Within r²SCAN+rVV10, single Bi atom on suspended single-layer 1T-SnS₂ with one V_S in the top face (activated state for permeation through the membrane) is found to have a deformation energy of the sheet of 2.62 eV.
Within LAK on r²SCAN geometries, an O vacancy holding one H (charge 0; with one electron trapped on metals) in non-crystalline In–Ga–Zn oxide with [In]:[Ga]:[Zn] = 3:1:2 (remark: not checked against measurements; a learned potential made the glass; such forms are almost never the stable ones; most sites may ionize in a larger cell) is found to have a site-averaged root-mean-square width of the overall ESR hyperfine envelope from In, Ga and H nuclei (4 sites) of 454.5 mT, a second-moment width √M_2 of the whole EPR spectrum from In, Ga and H hyperfine couplings (lowest of 4 sites) of 65.9 mT, a standard deviation σ of the entire electron paramagnetic resonance spectrum due to indium, gallium and hydrogen hyperfine splittings, largest of 4 sites of 768.5 mT and a site-to-site scatter (1σ, 4 sites) in the standard deviation of the entire EPR pattern arising from In, Ga and H hyperfine interactions of 324.2 mT.
the reaction Ni(CO)4* → Ni(CO)3* + CO* on Al/Ni-terminated NiAl(110) precovered with 4.3 CO per nm² (slab area 0.94 × 10⁻¹⁴ cm² per cell) was studied in RPBE//rev-vdW-DF2, where its change in apparent activation energy relative to the clean surface, both measured from the gas phase equals 0.30 eV.
Within r²SCAN on HSE06 geometries, N on O's site next to P on Si's site in alpha-quartz SiO2 (P3221) (charge -1, spin 1/2, about C1 symmetry, nucleus: Si with 4 O at 1.60 to 1.63 Å, 2.98 Å from the atom with the most spin) (remark: this charge is never the stable one; the isotropic part lacks core polarization) is found to have an isotropic hyperfine constant a(²⁹Si) of 12.7 MHz and a b(²⁹Si) (A∥ = a + 2b) of 0.52 MHz.
CHCHCHCHCHO* on Ir(111) was studied in rev-vdW-DF2 (remark: this method missed its lab check; some starts fell apart, so it may be short-lived), where its E_f [CH₄(g)/H₂O(g)/H₂(g) reference] equals 4.41 eV.
Within DD-PBE0 on r²SCAN+rVV10 geometries, DyAlO3 (Pnma) (remark: 4f levels left out) is found to have a calculated bandgap energy of 8.1 eV.
Within r2SCAN, an F atom in an interstitial site of the asymmetric 70° (10 6̄ 4̄ 1)/(8 6̄ 2̄ 9̄) GB in hcp Ru (ML-potential energy ranking 26 of 79 (1 = lowest energy), solute loading 0.99 atoms per nm²) (remark: not checked against measurements; it moved off that site as it relaxed) is found to have a segregation energy vs. lowest-energy bulk site in Ru (E_seg < 0: bound) of -2.21 eV.
La substituting for Hf at a (011)-oriented head-to-tail 90° domain wall in ferroelectric orthorhombic HfO₂ (Pca21) (twin operation (a,c,b) swapping the b and c axes, q = -1, defect position (0.5, 0.5, 0) in the non-polar parent cell, wall area per defect 74 Å²) was studied in r²SCAN on r²SCAN+rVV10 geometries (remark: not checked against measurements; the two domains differ here, though by symmetry they shouldn't; the periodic cell distorts the wall's potential step; the wall slides freely from some places; uncorrected for its images' field, which can attract the wall), where its E_b to the domain wall (positive if attractive) equals 0.391 eV.
Tetrakis(dimethylamido)hafnium adsorbed on AlN(0001) with every outermost Al atom capped, 75% by NH₂ and 25% by NH₃ (1.00 nm² of surface per supercell) was studied in transition-state theory on HSE06-D3(BJ)//r²SCAN+rVV10 (remark: not checked against measurements; the polar slab has an unscreened field), where its decadic logarithm of the molecular desorption rate constant in s⁻¹ at 150 °C equals 11.6.
The reaction GeH4 → GeH3* + H* on germanium (100) surface, 2×1 dimer reconstruction, with one hydrogen atom on each dimer atom (1.28 nm² of surface per supercell) was studied in r²SCAN+rVV10, where its length of the new Ge-Ge bond in the product equals 2.42 Å and its product-state length of the newly formed H–Ge bond equals 1.53 Å.
Within PBEsol, the band of the umbrella of NH3 bonded to Ga (3 modes per cell) on GaN(0001) with NH₃ on one quarter of the topmost Ga atoms and NH₂ on all the others (computational cell 1.0 nm² in area) (remark: the slab has an unscreened polarization field) is found to have an intensity-weighted average harmonic wavenumber of 1229 cm⁻¹.
4L-WSe₂ (AbA BcB AbA BaB) (stacking listed bottom to top, anions in uppercase) was studied in HSE06 on r²SCAN+rVV10 geometries (remark: not checked against measurements), where its calculated bandgap energy equals 1.7 eV.
Interstitial Be in InGaZnO4 (P2/m) (with its cations ordered, in the lowest form on its migration path) was studied in PBEsol (remark: a rival form or path lies close; not checked against measurements), where its V_rel (q = +2, E_F = VBM) equals 10.4 Å3 and its trace of the relaxation volume tensor for q = +2, E_F at the CBM equals 17.1 Å3.
Within r²SCAN-D4//ωB97X-D3(BJ), the gas-phase dissociative ionization e⁻ + SiMe(OH) → Si(OH) + CH3⁺ + 2 e⁻ (remark: not checked against measurements) is found to have a reaction threshold energy from thermochemistry at 0 K of 13.09 eV.
Ni_5 cluster on the clean W-terminated WC(0001) surface (lowest-energy isomer identified, without surface reaction) was studied in r²SCAN+rVV10 (remark: this method missed its lab check), where its −E_form per atom of the adsorbed cluster, relative to isolated adatoms (positive = stable) equals 0.23 eV, its energy cost of splitting off one atom as an isolated adatom equals 0.41 eV, its energy per atom relative to the bulk metal equals 0.07 eV, its per-atom atomization energy of the supported cluster, to free atoms and the bare surface equals 4.78 eV and its fragmentation energy into adsorbed clusters of 3 and 2 atoms equals 0.52 eV.
Within PBE0-D3(BJ), the gas-phase reaction Al(nBu)Cl2 → AlCl2 + nBu is found to have a d_reactant(Al-C), leaving ligand of 1.939 Å, a Σ(Wiberg-Mayer bond orders) to the leaving ligand of 0.81, a relaxed force constant of the dissociating bond of 238 N/m, a sum of Bader atomic charges over the leaving ligand in the reactant of -0.69 e and an electronic dissociation energy to unrelaxed fragments of 374 kJ mol⁻¹.